DFT results

Cs<sub>3</sub>RbCl<sub>4</sub> in Cmmm; r2SCAN+SOC; valence spin splitting 0.00 meV; valence spin splitting coefficient α 0.00 eV Å; conduction spin splitting 0.00 meV; conduction spin splitting coefficient α 0.00 eV Å
CaNi<sub>6</sub>Ga<sub>4</sub> in P-6m2; r2SCAN meta-GGA; plasma frequency 3.45 eV; rms Fermi velocity 3.67 ×10⁵ m/s; resistivity times mean free path 17.2 ×10⁻¹⁶ Ω m²; lowest plasma frequency 3.09 eV; highest plasma frequency 3.62 eV; resistivity times mean free path along best axis 16.4 ×10⁻¹⁶ Ω m²
NbPdP in Pnma; r2SCAN meta-GGA; interband ε2 (3 eV) 15; interband ε2 (5 eV) 9.6
CoAm2(SO4)2(TeO3)2 in P-1; r2SCAN+U; mean Bader basin volume (Co) 8.9 Å³; mean Bader basin volume (Am) 17.4 Å³; mean Bader basin volume (Te) 19.8 Å³; mean Bader basin volume (S) 3.5 Å³; mean Bader basin volume (O) 15.2 Å³